First-principles data

crystal; space group; system; method; remark; uniaxial stress (tension positive) [GPa]
RuNiCuAl; P4mm, #99; +2% uniaxial strain along [001], other dimensions held; DFT-PBEsol; doubtful; 5.063